Simulation summary

crystal & system & functional & remark & result \\
\hline
hydroxylated (101) face of α-cristobalite (SiO$_2$) bearing 4.9 Q³ silanols per nm² & etch step (*O)3SiBr + H2O(g) → (*O)2SiBr(OH) + *OH (H2O breaking the Si-O back bond), 1.63 nm² slab model & r2SCAN+rVV10 & - & ZPE correction to the activation energy from the adsorbed state -0.08 eV; ZPE(TS) − ZPE(separated reactants) 0.01 eV; ZPE correction to the reactant adsorption energy 0.09 eV; ΔZPE_rxn (separated reactants → product) 0.09 eV \\
asymmetric Σ75 grain boundary (3 -4 0)/(2 -11 10) (52.2°) of Ir (fcc) with S at the interface & lowest-energy decoration found, 3.61 solute atoms per nm² & LAK + Landauer transport & the same calculation in r2SCAN missed its lab check on pure metals' clean boundaries; the solute changed the boundary's structure & change in specific resistance relative to the clean grain boundary 0.131 fΩ m²; area-normalized resistance 0.747 fΩ m²; mean electron reflection probability for incidence from the (3 -4 0) grain 60.1 %; mean electron reflection probability for incidence from the (2 -11 10) grain 59.4 %; Landauer conductance per unit cross-sectional area 0.8004 ×10¹⁵ S/m² \\